Be2BrCl5Rb2 (Cm) by AM05 (remark: doubtful: it includes the strain energy of another functional's geometry) => energy of mixing from RbBeCl3 and RbBeBr3 in the Cmc21 structure 3.231 meV/atom
BeBr2ClRb (Cmc21) by r2SCAN-L => energy of mixing from RbBeCl3 and RbBeBr3 in the Cmc21 structure -1.232 meV/atom